Computed values

Formula & Space group & Case & Functional & Remark & Result \\
\hline
orthorhombic ZnGeN2 & Pna21 & +2.25% uniaxial strain along [100] & mBJ & - & hole conductivity effective mass (directional harmonic mean) 0.776 m0 \\
TiZr$_{3}$Ca$_{4}$O$_{12}$ & P4/mmm, #123 & at 2 gigapascals & PBEsol & - & hole conductivity effective mass (directional harmonic mean) 1.367 m0 \\
K2TlNbO4 & I-42m & - & PBEsol & - & hole conductivity effective mass (directional harmonic mean) 2.060 m0 \\
Li2SnF6 & R3 & - & r2SCAN & doubtful & hole conductivity effective mass (directional harmonic mean) 6.533 m0 \\
AgYSSe & P2$_{1}$, #4 & - & AM05 & - & hole conductivity effective mass (directional harmonic mean) 0.502 m0 \\
Zn$_{6}$SSe$_{2}$Te$_{3}$ & Aem2, #39 & - & r2SCAN & - & hole conductivity effective mass (directional harmonic mean) 0.264 m0; total-energy difference E − E(ordered Pmm2) -0.997 meV atom⁻¹ \\
CuAlF4 & P-43m & at 4 GPa & r2SCAN & doubtful & hole conductivity effective mass (directional harmonic mean) 9.238 m0 \\
TeSeO$_{4}$ & C2, #5 & - & rev-vdW-DF2 & - & hole conductivity effective mass (directional harmonic mean) 1.047 m0; total-energy difference E − E(ordered Pmmn) -5.334 meV atom⁻¹ \\